DFT results

AlGaSnI6 (R3, No. 146)
functional: r2SCAN50
calculated minimum direct energy gap: 5.063 eV

ordered Cs0.75Rb1.25S (Pm, No. 6)
functional: HLE16
CBM effective mass: 0.45 m_0

ScHf3Nb2 (P-62m, No. 189), same cell size and shape as ScHf3Zr2
functional: r²SCAN
average DOS within approximately ±0.2 eV of the Fermi level: 1.212 states/eV per atom
free-carrier plasma energy averaged over all directions: 2.373 eV
Drude plasma frequency for light polarized in the basal plane: 2.282 eV
c-axis Drude plasma frequency: 2.544 eV
direction-averaged ρλ: 18.84 10⁻¹⁶ Ω m²
ρλ figure of merit for basal-plane transport: 20.97 10⁻¹⁶ Ω m²

InAlBAs3 (Cm)
functional: HSE
calculated minimum direct energy gap: 1.228 eV

Ga5NAs4 (I-4, No. 82)
functional: r²SCAN
directional harmonic mean hole mass ⟨1/m_h*⟩⁻¹: 0.144 m_0

Pb4ZnS4Se (R3m, No. 160)
functional: GGA-PBEsol
remark: without LO-TO splitting
highest optical phonon frequency at Γ: 242 cm^-1

In2GaAsPSb (Cm, No. 8), under +3.38% shear between [100] and [010]
functional: r²SCAN
average nearest-neighbour interatomic distance: 2.504 Å
min. As–1NN distance: 2.510 Å
longest As bond length in the first coordination shell: 2.651 Å

Ta3AlB8 (P6/mmm, No. 191), same cell size and shape as Mg3AlB8
functional: DFT-LDA
average DOS within approximately ±0.4 eV of the Fermi level: 0.239 states/eV per atom

TaPd2Ni (P4/mmm, No. 123), (001)-plane biaxial strain: -2.4%
functional: WC
average DOS within approximately ±0.2 eV of the Fermi level: 1.738 states/eV per atom
average band velocity magnitude at E_F: 1.733 10⁵ m/s
maximum local spin moment: 0.000 μB
spin polarisation in the vicinity of the Fermi level: 15.16 %

Y2CoNiSe6 (R-3, No. 148)
functional: HISS+SOC
average DOS within approximately ±0.4 eV of the Fermi level: 0.201 states/eV per atom

V3Nb3Pt2 (R32)
functional: r²SCAN
theoretical density: 10.97 g/cc
average nearest-neighbour interatomic distance: 2.558 Å
lattice parameter a: 7.049 Å
c: 8.670 Å
mean distance d_avg of the 14 nearest atoms from the V site: 2.893 Å

Cd6SnO8 (Fm-3m, No. 225)
functional: GGA-PBEsol
minimum optical phonon frequency ω_min at the Γ point (imaginary modes negative): 59.74 cm^-1